Calculated properties

Compound & Space group & Case & Functional & Remark & Result \\
\hline
amorphous In-Ga-Zn oxide (In:Ga:Zn = 3:2:1) & - & O atom (bonded to 2 In, 1 Ga and 1 Zn at 1.99 to 2.24 Å), defect-free, quenched sample 4 & DFT-r2SCAN & such values missed their lab check; a learned potential made the glass & C_Q(¹⁷O) 2.26 MHz; quadrupolar asymmetry parameter ηQ 0.25 \\
the reaction cyclo[CH(CH2CH3)CH2CH2CH2CH2]* → cyclo[C(CH2CH3)CH2CH2CH2CH2]* + H* on Ir(100) & - & - & harmonic transition-state theory on r2SCAN+rVV10//rev-vdW-DF2 & the same calculation in rev-vdW-DF2 missed its lab check on barriers & log10 k_fwd (s⁻¹) at 200 °C 7.5; log10 k_fwd (s⁻¹) at 300 °C 8.4; log10 k_fwd (s⁻¹) at 400 °C 9.0; 300 °C reverse rate constant per site at unit coverages, log10(k/s⁻¹) 4.9; log10 of the reaction probability per incident gas molecule at 300 °C 0.0 \\
CdTe & F-43m & cleavage fracture on (100) planes, split across an interplanar gap of 1.64 Å, exposing tellurium on one face and cadmium on the opposite face & DFT-r2SCAN & may depend on the slab's thickness & maximum local magnetic moment at large rigid separation 0.45 Bohr magnetons \\
zinc-blende ZnS & F-43m & Sr_Zn, μi = μi(pure element) for every species & DFT-HSE06 & not converged with the cell's size; not checked against measurements & formation energy in the +1 charge state with the Fermi level at the valence band maximum -0.72 eV \\
(OH + H)/GaAs(110) at full coverage (one OH atop each surface Ga, one H atop each surface As) & - & band of the bend of OH bonded to Ga (the higher in wavenumber of 2 such; 2 modes per cell) at the reacting site after the step O-H* + MoO2Cl2 → O-MoO2Cl* + HCl, 1.4 nm² per periodic cell & r2SCAN+rVV10 & the product may have lower forms & harmonic wavenumber of the lowest mode in the band 916 cm^-1; max. harmonic freq. in the band 942 cm^-1 \\
alpha-cristobalite SiO2 (101) surface carrying 4.9 × 10¹⁴ single silanols/cm² & - & band of the O-H stretch of hydrogen-bonded OH bonded to Si (mixed with the O-H stretch of hydrogen-bonded OH bonded to Ge; the lower in wavenumber of 2 such; one mode per cell) at the reacting site before the step Ge-O-H* + Hf(NMe2)4 → Ge-O-Hf(NMe2)3* + HNMe2 (earlier: GeCl4 binds at O-H and loses Cl as HCl, then H2O replaces the grafted group's Cl with OH, releasing HCl (three times)), 1.6 nm² per periodic cell & r2SCAN+rVV10 & such values missed their lab check in r2SCAN+rVV10 & harmonic frequency ω 3441 cm^-1; harmonic frequency of the deuterated isotopologue (D replacing H) 2507 cm^-1 \\
bare AlAs(001)-c(4×4)β & - & reaction SiH4(g) → SiH3* + H* (dissociative adsorption) at the two atoms of one dimer (bare As and bare As), central dimer of the block, 1.28 nm² supercell & transition-state theory on HSE06-D3(BJ)//r2SCAN+rVV10 & r2SCAN+rVV10 missed its lab check on barriers & log10 reaction rate (s⁻¹ per free site, from the gas, 1 Torr, 400 °C) -5.9; log10 reaction rate (s⁻¹ per free site, from the gas, 1 Torr, 550 °C) -4.1; log10 reaction rate (s⁻¹ per free site, from the gas, 1 Torr, 700 °C) -2.9; log10 surface reaction rate constant (s⁻¹, from the adsorbed state, 400 °C) 0.5; log10 surface reaction rate constant (s⁻¹, from the adsorbed state, 550 °C) 2.5; log10 surface reaction rate constant (s⁻¹, from the adsorbed state, 700 °C) 3.9 \\
diamond cubic Si & Fd-3m & Au on Si's site next to interstitial Cr, net spin 3 μB at charge 0 and 4 μB at charge -1 & DFT-r2SCAN & one charge would lose its carrier to a band; the carrier changes its orbital on the way; such barriers missed their lab check, and real ones can be far lower & classical barrier to electron trapping by the defect in charge state 0, from configuration-coordinate curves 0.06 eV; activation barrier for capture of an electron at charge 0, Marcus model 0.06 eV; Marcus barrier for hole capture in charge state -1 2.31 eV \\
Al(CH3)2Cl* dissociation to Al(CH3)Cl* and CH3* on Al–Sc-terminated Al3Sc(111) with an adlayer of 16.4 Al atoms nm⁻² & - & slab cell with a surface area of 1.16 nm² & optB88-vdW//rev-vdW-DF2 & the same calculation in rev-vdW-DF2 missed its lab check on clean surfaces' barriers; the saddle has no imaginary mode on a rigid slab; the surface itself rearranges & ETS − E(gas-phase reactant) -1.30 eV \\
amorphous indium gallium zinc oxide with an atomic ratio of In:Ga:Zn = 3:1:1 & - & O atom (bonded to 3 In and 1 Zn; 3.09 Å from the defect) at an O vacancy with one H 3.9 Å away (charge -1; as H on metal; the missing O was bonded to 2 In and 1 Zn; the metals nearest to the vacant site are Ga at 1.1 Å, Zn at 1.8 Å, Zn at 2.0 Å, In at 3.3 Å and Zn at 3.4 Å) & LAK on r2SCAN geometries & such values missed their lab check; a learned potential made the glass; it may ionize in a larger cell; metals trap two of the electrons, and in HSE06 such forms are almost never as stable as charge +1 & C_Q(¹⁷O) 3.05 MHz \\
Ca-doped polar orthorhombic ZrO2 (Pca2₁) with Ca on 6.25% of cation sites and charge-compensating vacancies on 3.12% of O sites & - & film orientation (111), biaxial strain 0%, one Zr30Ca2O62 SQS, switching path: uniform, via Pbcm, oxygen through the cation planes & DFT-PBEsol & not checked against measurements; the polar phase is strongly distorted & ferroelectric switching barrier 152.7 meV per formula unit; energy of the polarization-reversed state with respect to the starting state, for a fixed dopant arrangement 8.3 meV per formula unit; c-axis spontaneous polarization, half the polarization change on switching 76.5 μC/cm2 \\
gas-phase dissociative electron attachment e⁻ + MnCp(CO)2(NCMe) → Mn(CO)2(NCMe)⁻ + Cp & - & NCMe: acetonitrile & PBE0-D3(BJ)//ωB97X-D3(BJ) & not checked against measurements; the double hybrid and the other functionals disagree; a ground state's spin is unsure & thermodynamic threshold energy at 0 K 2.09 eV \\